| compound | symmetry | theory | formation energy from the elements [eV per atom] |
|---|---|---|---|
| InAl4N2P3 | R3m | r2SCAN | -0.62 |
| Ag4HfTe3S | Cm | r2SCAN | -0.43 |